Simulation summary

According to GFN1-xTB (tight binding), SiGe (P3m1) (+3.6% biaxial strain parallel to (0001)) has a lowest optical phonon frequency at Γ (imaginary shown as negative) of 57.90 cm^-1.

At the PET-OMat-S (machine-learned potential) level, ScAlN2 (P4/mmm) shows a lowest optical phonon frequency at Γ (imaginary shown as negative) of 148.5 cm^-1.

According to LDA, K2TaNbO6 (P4/mmm) (+4.5% strain applied along the [100] axis) (remark: doubtful) has a lowest optical phonon frequency at Γ (imaginary shown as negative) of -328.6 cm^-1.

According to r²SCAN, L12 AuCu3 (Pm-3m) (+2% uniaxial strain along [001]) has a lowest optical phonon frequency at Γ (imaginary shown as negative) of 110.5 cm^-1.

According to MACE-MPA-0 (machine-learned potential), CoAu2Ag (Pmm2) has a lowest optical phonon frequency at Γ (imaginary shown as negative) of 50.36 cm^-1.

According to MACE-MPA-0 (machine-learned potential), Li2FeO2 (P-3m1) has a lowest optical phonon frequency at Γ (imaginary shown as negative) of 184.3 cm^-1.

At the PET-OMat-S (machine-learned potential) level, CrRuPt2Cd2 (R3m) shows a lowest optical phonon frequency at Γ (imaginary shown as negative) of 41.79 cm^-1.

At the PBE+D3(BJ) level, La2Cl3I3 (Amm2) (+0.75% strain applied along the [100] axis) shows a lowest optical phonon frequency at Γ (imaginary shown as negative) of 53.02 cm^-1 and an average ε∞ of 5.055.

According to PBE, MoP (P-6m2) (+2% biaxial strain in the (10-10) plane, other dimensions held) has a lowest optical phonon frequency at Γ (imaginary shown as negative) of 358.5 cm^-1.

According to GFN1-xTB (tight binding), rhombohedral graphite (C) (R-3m) (+1.5% biaxial strain in the (0001) plane, other dimensions held) has a lowest optical phonon frequency at Γ (imaginary shown as negative) of 779.0 cm^-1.

According to SevenNet-0 (machine-learned potential), Y2LuScO6 (P3m1) has a lowest optical phonon frequency at Γ (imaginary shown as negative) of 63.70 cm^-1.

According to LDA, HfZrN2 (P4/mmm) has a lowest optical phonon frequency at Γ (imaginary shown as negative) of 180.7 cm^-1.

At the PBE level, GaAlN2O8 (C2) shows a lowest optical phonon frequency at Γ (imaginary shown as negative) of 109.2 cm^-1 and an average ε∞ of 2.991.

At the EAM (force field) level, CoPtNi2 (C2/m) shows a lowest optical phonon frequency at Γ (imaginary shown as negative) of 108.3 cm^-1.

According to PET-OMAD-S (machine-learned potential), In4AlBAs6 (P3m1) has a lowest optical phonon frequency at Γ (imaginary shown as negative) of 28.18 cm^-1.

According to LDA, silver sulphide (Ag2S) (Cmcm) (-1.5% biaxial strain parallel to (001)) has a lowest optical phonon frequency at Γ (imaginary shown as negative) of 36.10 cm^-1.